According to GFN1-xTB (tight binding), 10H-silicon carbide (P3m1, No. 156) (biaxial ε∥ = -0.5%, (10-10) plane) has a total energy per atom referenced to zero strain of 0.808 meV per atom and an average in-plane normal stress (+ tensile, − compressive) of -2.303 GPa.